DFT results

With PBEsol ΔSCF on r2SCAN+rVV10 geometries, we obtain for a Si atom (in ClH2Si; bonded to 2 H and Cl, and to Si of the surface) of reacted SiH2Cl2 (split into ClH2Si (on Si) and Cl (on Si)) on unpassivated Si(111) surface in the 2×2 adatom–rest-atom structure (surface concentration Γ = 0.65 nm⁻²) (remark: not checked against measurements; the real surface's full reconstruction is left out; other products may be lower) a core-level Si 2p3/2 binding-energy shift (relative to Si bonded to 2 H and 2 Cl in gaseous SiH2Cl2) of -3.02 eV. Calculations on a Si atom (in C4H12NO3Si; bonded to H, O and N, and to O of the surface) of the adsorbed product of the step O-SiH2(NEt2)* + O3 → O-SiH(NEt2)(OOOH)* (earlier: SiH2(NEt2)2 binds at O-H and loses NEt2 as HNEt2) on low-cristobalite SiO$_{2}$ (101) facet terminated by single silanols at 4.9/nm² (surface concentration Γ = 0.61 nm⁻²) with r2SCAN ΔSCF on r2SCAN+rVV10 geometries (remark: not checked against measurements; the product may have lower forms) yield a core-level Si 2p3/2 binding-energy shift (relative to Si bonded to 2 H and 2 N in gaseous SiH2(NEt2)2) of 1.76 eV, an initial-state part of the Si 2p3/2 shift (relative to Si bonded to 2 H and 2 N in gaseous SiH2(NEt2)2) of 2.14 eV and a final-state (screening) part of the Si 2p3/2 shift (relative to Si bonded to 2 H and 2 N in gaseous SiH2(NEt2)2) of -0.38 eV. With RPBE ΔSCF on r2SCAN+rVV10 geometries, we obtain for a Si atom (in SiH3; bonded to 3 H, and to 3 Ta of the surface; one of 2 alike) of the adsorbed product of the step Si2H6 → SiH3* + SiH3* on bare Ta(110) (coverage 0.81 per nm²) (remark: not checked against measurements; the product may have lower forms) a core-level Si 2p3/2 binding-energy shift (relative to Si bonded to 3 H and Si in gaseous Si2H6, after adding the adsorbate-free surface's work function) of -2.41 eV. Calculations on a Si atom (in SiH3; bonded to 3 H, and to O of the surface) of the adsorbed product of the step O-H* + SiH3(NiPr2) → O-SiH3* + HNiPr2 on TiN(111) covered by 2/3 ML O + 1/3 ML OH, both on the N sites that continue the bulk lattice (surface concentration Γ = 1.08 nm⁻²) with RPBE ΔSCF on r2SCAN+rVV10 geometries (remark: not checked against measurements; an idealized termination; the product may have lower forms) yield a core-level Si 2p3/2 binding-energy shift (relative to Si bonded to 3 H and N in gaseous SiH3(NiPr2), after adding the adsorbate-free surface's work function) of -1.39 eV. Calculations on a Si atom (in Cl5Si2; bonded to 2 Cl and Si, and to O of the surface) of the adsorbed product of the step O-H* + Si2Cl6 → O-Si(SiCl3)Cl2* + HCl (SiCl3 = trichlorosilyl) on germanium (100) surface (2×1) whose dimers each carry one hydrogen atom and one OH group, with all the groups on the same side of the row (surface concentration Γ = 0.78 nm⁻²) with PBEsol ΔSCF on r2SCAN+rVV10 geometries (remark: not checked against measurements; the product may have lower forms) yield a core-level Si 2p3/2 binding-energy shift (relative to Si bonded to 3 Cl and Si in gaseous Si2Cl6) of -1.96 eV. Calculations on a Si atom (bonded to 4 O, and to O of the surface) of intact adsorbed Si(OEt)4 on clean ($\bar{1}$11)-oriented monoclinic HfO$_{2}$ surface (surface concentration Γ = 0.76 nm⁻²) with r2SCAN ΔSCF on r2SCAN+rVV10 geometries (remark: not checked against measurements) yield a core-level Si 2p3/2 binding-energy shift (relative to Si bonded to 4 O in gaseous Si(OEt)4) of 0.77 eV, an initial-state part of the Si 2p3/2 shift (relative to Si bonded to 4 O in gaseous Si(OEt)4) of 2.13 eV and a final-state (screening) part of the Si 2p3/2 shift (relative to Si bonded to 4 O in gaseous Si(OEt)4) of -1.36 eV. With PBEsol ΔSCF on r2SCAN+rVV10 geometries, we obtain for a Si atom (in Cl5Si2; bonded to 2 Cl and Si, and to Si of the surface) of the adsorbed product of the step Si-H* + Si2Cl6 → Si-Si(SiCl3)Cl2* + HCl (SiCl3 = trichlorosilyl) on Si0.5Ge0.5(100)-(2×1), with one H on each dimer atom (coverage 0.82 per nm²) (remark: not checked against measurements; one random arrangement of the alloy; the product may have lower forms) a core-level Si 2p3/2 binding-energy shift (relative to Si bonded to 3 Cl and Si in gaseous Si2Cl6) of -2.89 eV. Calculations on a Si atom (in H2ISi; bonded to 2 H and I, and to O of the surface) of reacted SiH2I2 (split into H2ISi (on La and O) and I (on La)) on clean (0001) surface of hexagonal La$_{2}$O$_{3}$ (surface concentration Γ = 0.83 nm⁻²) with r2SCAN ΔSCF on r2SCAN+rVV10 geometries (remark: not checked against measurements; other products may be lower; a little less sure, as it converged slowly) yield a core-level Si 2p3/2 binding-energy shift (relative to Si bonded to 2 H and 2 I in gaseous SiH2I2) of -1.68 eV and a final-state (screening) part of the Si 2p3/2 shift (relative to Si bonded to 2 H and 2 I in gaseous SiH2I2) of -0.76 eV.